Simulation summary

| Formula | Method | Remark | PKa at 25 °C |
|---|---|---|---|
| solution-phase equilibrium [CoF₂(H₂O)₄]⁺ ⇄ [CoF₂(OH)(H₂O)₃] + H⁺ (solvent: water) | r2SCAN-D4/SMD//B3LYP-D4 with 12 explicit outer waters | the same calculation in ωB97M-V/SMD missed its lab check; the method's mean absolute error on like measurements is 2.6 log units | 1.4 |